Computed values

Formula	Symmetry	System	Functional	Remark	Result
trigonal As2Ga3P	P3m1, no. 156	neutral antisite P on the Ga sublattice (PGa) (site 2 of 6), 36-atom host supercell, chemical potentials taken from the elemental phases	PET-OMat-S (machine-learned potential)	-	E_f 2.4 eV
NTi	-	Al replacing Ti (AlTi), on 1 of 16 sublattice sites	LAK	-	density of electronic states g(E) within roughly 0.4 eV on either side of the Fermi level 0.377 states/eV per atom
Sr2AgCuBiAs	Cm	-	GAM	-	density of electronic states g(E) within roughly 0.4 eV on either side of the Fermi level 0.157 states/eV per atom
trigonal Ca2CdI6	P-31m, no. 162	two-dimensional (2D) nanosheet, N = 4 layers	HSE06+D3	doubtful: the cell may not be fully relaxed	CBM depth below vacuum 3.6 eV
Fe3Al5	P4/mmm	-	DFT (PBEsol)	-	density of electronic states g(E) within roughly 0.4 eV on either side of the Fermi level 0.776 states/eV per atom
tetragonal IrPdSnZn	I-4m2, no. 119	-	r²SCAN+SOC	doubtful: it includes the strain energy of another functional's geometry	enthalpy of formation -0.3 eV/atom
HfNbAg	P4/nmm	-	GAM	-	enthalpy of formation 0.0 eV/atom
orthorhombic O3SiZn(010) slab	Pnc2, no. 30	film thickness 14.4 Å	r²SCAN+D3(BJ)-ATM	-	valence band maximum below the vacuum level 7.0 eV